1. Sr₂ZnAsBi [#11]: PET-OMAD-S+D3(BJ) (machine-learned potential) (remark: without LO-TO splitting) highest phonon wavenumber at q = 0 (without LO–TO splitting) 278 cm^-1
2. SrZnInSi₂ [#44]: HISS average volume per atom 21.5 Å3/atom
3. ordered Hf₀.₅Ti₂.₅MoGa₂ [#12], ε_biax = +2.4% in the (001) plane: HSE average volume per atom 16.5 Å3/atom
4. KIrS₂ [#194]: GGA-PBEsol bulk modulus B0 77 GPa
5. Nb₂CSi [#25]: LAK average DOS within approximately ±0.2 eV of the Fermi level 0.657 states/eV per atom, ⟨vF⟩ 2.595 10⁵ m/s
6. TiW₂CN₂ [#156]: r²SCAN cell length a 2.885 angstrom, lattice constant c 8.459 angstrom, ρ_calc 12.40 g/cm3, mean nearest-neighbor separation 2.150 angstrom
7. Mo3AsP2 [P-6m2], on the lattice of Ta3AsP2: HSE calculated energy gap 0.00 eV
8. Ca2RhCuGa [Imm2]: OFR2 average volume per atom 20.1 Å3/atom
9. Cs₄I₃F [#221]: r²SCAN (remark: doubtful: the cell and its end members may not have kept one structure) energy of mixing ΔE_mix (reference states: CsF and CsI, both in space group Fm3̄m) 145.8 meV/atom
10. hexagonal BN, +1.5% [11̄00] uniaxial strain: QSGW calculated energy gap 6.82 eV [lab value: unstrained BN (hexagonal, P63/mmc): band gap 6.0 eV]
11. Ga₂NP [#156]: r²SCAN ρ_calc 4.920 g/cm3, mean nearest-neighbor separation 2.081 angstrom, cell length a 3.524 angstrom, lattice constant c 11.58 angstrom, Ga-site bond distance averaged over the first neighbor shell 2.150 angstrom
12. KClF6 [R-3]: r2SCAN+D3(BJ) enthalpy of formation -1.30 eV atom⁻¹
13. Al₂Se₅ [#87]: PBEsol+D3(BJ) (remark: doubtful) directionally averaged hole effective mass (harmonic mean) 3.128 mₑ
14. Fe₅Al₄Si [#123]: PET-OMat-S (machine-learned potential) average volume per atom 11.6 Å3/atom
15. Mg2SSe [P3m1]: HSE03 calculated energy gap 3.67 eV
16. Y₂LuF₃Br₆ [#12]: rVV10 enthalpy of formation -2.85 eV atom⁻¹
17. WTiN [P2/m], on the lattice of WMoN: HISS calculated energy gap 0.00 eV
18. ScZrSi2Sb2 [P4mm]: r2SCAN+SOC enthalpy of formation -0.56 eV atom⁻¹
19. TiB₃N₄ [#6]: r2SCAN+SOC average DOS within approximately ±0.2 eV of the Fermi level 0.193 states/eV per atom
20. Mg4ZnSe5 [R3m], at 6 GPa: r²SCAN εs 6.7
21. ordered In₀.₂Ga₀.₄Al₀.₄Sb [#119]: HSE enthalpy of formation -0.24 eV atom⁻¹
22. KLi₂LaP₂ [#164]: HSE enthalpy of formation -1.01 eV atom⁻¹
23. BaSrCrTaO₆ [#216], under 4 GPa pressure: HSE12 (remark: not the ground state) largest single-site spin moment (m_max) 2.576 Bohr magnetons
24. Ga₂Se₂S [#8]: r2SCAN+D3(BJ) average volume per atom 22.2 Å3/atom